Calculated properties

[PET-OMAD-S (machine-learned potential)] cubic Ti3Rh intermetallic [Pm-3n] (remark: doubtful: the cell is unstable against strain in DFT): longitudinal sound velocity v_l (polycrystalline) = 5.308 km/s, isotropic aggregate V_S = 2.331 km/s, Debye temperature from elastic constants = 316.2 K
[PBEsol] cubic VCr intermetallic [Pm-3m]: longitudinal sound velocity v_l (polycrystalline) = 6.704 km/s, isotropic aggregate V_S = 2.917 km/s, Debye temperature from elastic constants = 429.6 K
[PET-MAD-S 1.6 (machine-learned potential)] cubic Na2AuBr (sodium gold bromide) [Fm-3m]: longitudinal sound velocity v_l (polycrystalline) = 2.634 km/s, isotropic aggregate V_S = 1.467 km/s, Debye temperature from elastic constants = 168.1 K
[PBEsol] Al3GaN4 [P-43m]: longitudinal sound velocity v_l (polycrystalline) = 9.381 km/s, isotropic aggregate V_S = 5.371 km/s, Debye temperature from elastic constants = 806.3 K
[PBEsol] monoclinic Pd4CuAuSn4 intermetallic [C2/m]: longitudinal sound velocity v_l (polycrystalline) = 3.929 km/s, isotropic aggregate V_S = 1.714 km/s, Debye temperature from elastic constants = 216.8 K
[MACE-MPA-0 (machine-learned potential)] cubic TaMo7 intermetallic [Im-3m]: longitudinal sound velocity v_l (polycrystalline) = 6.371 km/s, isotropic aggregate V_S = 3.135 km/s, Debye temperature from elastic constants = 415.8 K
[PBEsol] monoclinic Hf2ZrIr6Pt3 intermetallic [C2/m]: longitudinal sound velocity v_l (polycrystalline) = 5.132 km/s, isotropic aggregate V_S = 2.955 km/s, Debye temperature from elastic constants = 393.4 K
[PET-OMAD-S (machine-learned potential)] Ba2CaSeO6 [Fm-3m]: longitudinal sound velocity v_l (polycrystalline) = 5.983 km/s, isotropic aggregate V_S = 3.469 km/s, Debye temperature from elastic constants = 479.9 K
[PBEsol] orthorhombic NbTa2W3 intermetallic [Amm2]: longitudinal sound velocity v_l (polycrystalline) = 4.664 km/s, isotropic aggregate V_S = 2.227 km/s, Debye temperature from elastic constants = 292.9 K
[r2SCAN] monoclinic Na2CdGeSe3S [Cm]: longitudinal sound velocity v_l (polycrystalline) = 3.160 km/s, isotropic aggregate V_S = 1.630 km/s, Debye temperature from elastic constants = 189.0 K
[PET-OMat-S (machine-learned potential)] cubic ZrMnCoGe (zirconium manganese cobalt germanide) [F-43m]: longitudinal sound velocity v_l (polycrystalline) = 6.010 km/s, isotropic aggregate V_S = 3.236 km/s, Debye temperature from elastic constants = 449.3 K
[r2SCAN] Ru4AlGa3 [Im-3m]: longitudinal sound velocity v_l (polycrystalline) = 6.141 km/s, isotropic aggregate V_S = 3.317 km/s, Debye temperature from elastic constants = 463.6 K
[SevenNet-0 (machine-learned potential)] cubic Zr3Pt intermetallic [Pm-3n]: longitudinal sound velocity v_l (polycrystalline) = 3.787 km/s, isotropic aggregate V_S = 1.070 km/s, Debye temperature from elastic constants = 133.0 K
[PBEsol] orthorhombic ScPdGa intermetallic [Cmcm]: longitudinal sound velocity v_l (polycrystalline) = 5.032 km/s, isotropic aggregate V_S = 2.604 km/s, Debye temperature from elastic constants = 338.3 K
[PBEsol] Na2PdPtP2S8 [Fmmm]: longitudinal sound velocity v_l (polycrystalline) = 3.421 km/s, isotropic aggregate V_S = 1.939 km/s, Debye temperature from elastic constants = 225.3 K
[PBEsol] monoclinic Ba2H2Br3Cl [Pm]: longitudinal sound velocity v_l (polycrystalline) = 3.181 km/s, isotropic aggregate V_S = 1.565 km/s, Debye temperature from elastic constants = 175.0 K
[PBEsol] orthorhombic Rb2Au2Se3S [Amm2]: longitudinal sound velocity v_l (polycrystalline) = 2.518 km/s, isotropic aggregate V_S = 1.382 km/s, Debye temperature from elastic constants = 150.6 K
[optB88-vdW] Sr4PoS3 [Pm-3m]: longitudinal sound velocity v_l (polycrystalline) = 4.340 km/s, isotropic aggregate V_S = 2.576 km/s, Debye temperature from elastic constants = 270.6 K
[EAM (force field)] cubic Pd7Cu intermetallic [Fm-3m]: longitudinal sound velocity v_l (polycrystalline) = 4.693 km/s, isotropic aggregate V_S = 2.089 km/s, Debye temperature from elastic constants = 288.3 K
[HSE06] tetragonal Nb2IrPt5 intermetallic [I4/mmm]: longitudinal sound velocity v_l (polycrystalline) = 4.891 km/s, isotropic aggregate V_S = 2.452 km/s, Debye temperature from elastic constants = 329.5 K
[PET-OMAD-S (machine-learned potential)] Mg3PBr3 [Pm-3m]: longitudinal sound velocity v_l (polycrystalline) = 5.207 km/s, isotropic aggregate V_S = 3.135 km/s, Debye temperature from elastic constants = 366.1 K
[PBEsol] Mn2IrGe [P4/mmm]: longitudinal sound velocity v_l (polycrystalline) = 5.472 km/s, isotropic aggregate V_S = 2.909 km/s, Debye temperature from elastic constants = 413.2 K
[PET-OMat-S (machine-learned potential)] cubic Cu6In2N (copper indium nitride) [Fm-3m]: longitudinal sound velocity v_l (polycrystalline) = 4.119 km/s, isotropic aggregate V_S = 1.726 km/s, Debye temperature from elastic constants = 243.7 K
[PET-OMAD-S (machine-learned potential)] Rb3KH4 [Pm-3m]: longitudinal sound velocity v_l (polycrystalline) = 2.995 km/s, isotropic aggregate V_S = 1.880 km/s, Debye temperature from elastic constants = 209.7 K
[PBEsol] monoclinic BaSr3Li3AgAs4 [Cm]: longitudinal sound velocity v_l (polycrystalline) = 4.343 km/s, isotropic aggregate V_S = 2.662 km/s, Debye temperature from elastic constants = 303.1 K
[MACE-MPA-0 (machine-learned potential)] TaNbMoNi [F-43m]: longitudinal sound velocity v_l (polycrystalline) = 5.084 km/s, isotropic aggregate V_S = 2.248 km/s, Debye temperature from elastic constants = 302.0 K
[PBEsol] monoclinic Y2ZnIn3 intermetallic [Cm]: longitudinal sound velocity v_l (polycrystalline) = 4.256 km/s, isotropic aggregate V_S = 2.512 km/s, Debye temperature from elastic constants = 291.0 K
[r2SCAN] triclinic MgBeGe2AsP3 [P1]: longitudinal sound velocity v_l (polycrystalline) = 6.221 km/s, isotropic aggregate V_S = 3.586 km/s, Debye temperature from elastic constants = 434.5 K
[PET-OMAD-S (machine-learned potential)] cubic Ti6PdSn intermetallic [Pm-3]: longitudinal sound velocity v_l (polycrystalline) = 5.495 km/s, isotropic aggregate V_S = 2.909 km/s, Debye temperature from elastic constants = 381.5 K
[PBEsol] rhombohedral SrPd3PtAg intermetallic [R3m]: longitudinal sound velocity v_l (polycrystalline) = 4.190 km/s, isotropic aggregate V_S = 2.069 km/s, Debye temperature from elastic constants = 264.2 K
[PBEsol] monoclinic Ba4MgZn3Al2 intermetallic [Cm]: longitudinal sound velocity v_l (polycrystalline) = 3.269 km/s, isotropic aggregate V_S = 1.818 km/s, Debye temperature from elastic constants = 194.8 K
[HSE06] Ta2WIr [Fm-3m]: longitudinal sound velocity v_l (polycrystalline) = 4.954 km/s, isotropic aggregate V_S = 2.667 km/s, Debye temperature from elastic constants = 349.5 K